rev-vdW-DF2 gives rhombohedral Ge2Ga2Te5 (R3m, rhombohedral) a volume of 27.3 Å³ per atom.